Computed values

optB88-vdW//r2SCAN+rVV10 gives MoCl5 adsorbed on a full inhibitor layer of pivalic acid (bound by tBuCOOH + OH* → C5H9O2* + H2O; 2.8 per nm²), less one molecule per cell, on non-crystalline SiO2 with 4.1 surface OH groups per square nanometer (supercell area of 1.45 nm²) (remark: not checked against measurements; one patch of a glass that a learned potential made; the slab has a lower form) a non-dissociative adsorption energy (negative if bound) of -1.19 eV. rev-vdW-DF2//r2SCAN+rVV10 predicts that HfCl4 adsorbed on a full inhibitor layer of (dimethylamino)trimethylsilane (bound by SiMe3(NMe2) → SiC5H14N* + ½ H2; 2.0 per nm²) on bare W(110) (1.48 nm² cell) (remark: not checked against measurements; it binds more strongly between the inhibitors) has a non-dissociative adsorption energy (negative if bound) of -0.33 eV. optB88-vdW//r2SCAN+rVV10 predicts that octylphosphonic acid adsorbed on bare Ru(0001) surface (supercell area of 1.57 nm²) (remark: not checked against measurements; crowded by its periodic images) has a non-dissociative adsorption energy (negative if bound) of -2.06 eV. optB88-vdW//r2SCAN+rVV10 gives MoCl5 adsorbed on a full inhibitor layer of trichloro(propyl)silane (bound by Si(nPr)Cl3 + H* → SiC3H7Cl2* + HCl; 2.6 per nm²) on amorphous Si3N4 with 4.3×10¹⁴ cm⁻² NH2 and 4.3×10¹⁴ cm⁻² NH (supercell area of 1.16 nm²) (remark: not checked against measurements; one patch of a glass that a learned potential made; the slab has a lower form) a non-dissociative adsorption energy (negative if bound) of -0.95 eV.